{"formula": "orthorhombic Ag2NiSn", "sg": "Pmmn", "case": "at 5 GPa", "xc": "PBEsol", "longest distance from Ni to its first shell of neighbours [Å]": 2.908, "change in volume [%]": -3.629}
{"formula": "orthorhombic Fe4Ni", "sg": "Fmmm", "case": "ε_biax = -1% in the (001) plane", "xc": "PBEsol", "longest distance from Ni to its first shell of neighbours [Å]": 2.411, "strain normal to the (001) plane [%]": 0.779}
{"formula": "monoclinic Co3Ni2Si10", "sg": "C2/m", "case": "under uniaxial strain of +3% in the [010] direction", "xc": "PBE", "longest distance from Ni to its first shell of neighbours [Å]": 2.369, "mean transverse strain [%]": -0.800}
{"formula": "monoclinic Fe2CoNi", "sg": "P2/m", "case": "under uniaxial strain of +2% in the [010] direction", "xc": "PBEsol", "longest distance from Ni to its first shell of neighbours [Å]": 2.438, "mean transverse strain [%]": -0.754}
{"formula": "monoclinic LiNiP2O7", "sg": "C2", "case": "ε_biax = -1.6% in the (100) plane", "xc": "r²SCAN", "longest distance from Ni to its first shell of neighbours [Å]": 2.092, "strain normal to the (100) plane [%]": 1.222}
{"formula": "B31 NiSi", "xc": "PBEsol", "longest distance from Ni to its first shell of neighbours [Å]": 2.667}
{"formula": "orthorhombic Co3NiSi8", "sg": "Pmmm", "case": "under uniaxial strain of +1.5% in the [100] direction", "xc": "PBE", "longest distance from Ni to its first shell of neighbours [Å]": 2.356, "mean transverse strain [%]": -0.468}
{"formula": "triclinic Li2NiW2O8", "sg": "P-1", "case": "ε_biax = -1.5% in the (010) plane", "xc": "PBEsol", "longest distance from Ni to its first shell of neighbours [Å]": 2.103, "strain normal to the (010) plane [%]": 1.181}
{"formula": "orthorhombic Fe2RuPd2Ni3", "sg": "Pmm2", "case": "ε_biax = +0.75% in the (010) plane", "xc": "PBE", "longest distance from Ni to its first shell of neighbours [Å]": 2.663, "strain normal to the (010) plane [%]": -0.800}
{"formula": "orthorhombic CoNiCu2", "sg": "Imm2", "case": "under uniaxial strain of -1.5% in the [001] direction", "xc": "PBEsol", "longest distance from Ni to its first shell of neighbours [Å]": 2.520, "mean transverse strain [%]": 0.500}
{"formula": "monoclinic Pt4Ni4Ge3Si5", "sg": "Pm", "case": "under uniaxial strain of +1.2% in the [010] direction", "xc": "PBEsol", "longest distance from Ni to its first shell of neighbours [Å]": 2.878, "mean transverse strain [%]": -0.463}
{"formula": "orthorhombic Fe2PtNi", "sg": "Cmmm", "case": "under uniaxial strain of -1% in the [001] direction", "xc": "PBE", "longest distance from Ni to its first shell of neighbours [Å]": 2.623, "mean transverse strain [%]": 0.237}